compound  space group  case  measured  method  cohesive energy per atom [eV atom⁻¹]
A15 AuZr3  -  -  -  r2SCAN  5.47
LiH  Fm-3m  -  cohesive energy = 112.5 kcal/mol (298 K)  r2SCAN  2.43
half-Heusler CoHfSb  -  -  -  r2SCAN  5.25
lanthanum orthoferrite (FeLaO3)  -  -  -  r2SCAN  6.21
olivine-type Mg2GeSe4  -  -  -  r2SCAN  3.48
wurtzite CdS  -  -  cohesive energy = 2.84 eV per atom (heats of formation)  r2SCAN+rVV10  2.99
calcium iodide (CaI2)  P-3m1  at the r2SCAN+rVV10 geometry  cohesive energy = 221.3 kcal/mol  diffusion Monte Carlo  3.41
cubic Laves phase LaAl2  Fd-3m  -  -  r2SCAN+rVV10  4.45
zinc-blende BeSe  F-43m  -  cohesive energy = 725 kJ/mol (heats of formation)  r2SCAN  4.10
monoclinic KClO3  P21/m  -  -  r2SCAN  2.91
rhombohedral SbI3  R-3  -  cohesive energy = 1.73 eV per atom (heats of formation)  r2SCAN  1.96
aluminum chloride (AlCl3)  C2/m  -  cohesive energy = 1395.6 kJ/mol, or 3.6161 eV per atom (298 K, enthalpy of atomisation at 298.15 K)  r2SCAN+rVV10  3.78
kagome Bi5Ti3Cs  -  -  -  r2SCAN+rVV10  3.53
iron iodide (FeI2)  P-3m1  -  cohesive energy = 2.47 eV per atom (heats of formation)  r2SCAN  2.72
Ti2Ga intermetallic  P63/mmc  -  -  r2SCAN  4.53
AlB2-type MgB2  P6/mmm  structure from r2SCAN relaxation  cohesive energy = 323.3 kcal/mol (derived from formation enthalpy at 298 K)  RPA  4.36
Mg10Si3O18H4  Pnn2  -  -  r2SCAN  5.32
gallium bromide (GaBr3)  P21/c  -  GaBr3 (phase not stated): cohesive energy = 2.64 eV per atom (heats of formation)  r2SCAN+rVV10  2.78
β-AlK3F6  -  structure from r2SCAN relaxation  -  diffusion Monte Carlo  4.59
B1 SrTe  -  -  cohesive energy = 660 kJ/mol (heats of formation)  r2SCAN  4.07
Heusler-type Mn3Si  -  -  -  r2SCAN+rVV10  4.04
V4Ba2Te3O18  C2/c  -  -  r2SCAN  5.24
beta-FeSO4  -  -  -  r2SCAN  4.63
pyrite-type OsS2  -  -  cohesive energy = 5.11 eV per atom (heats of formation)  r2SCAN  5.13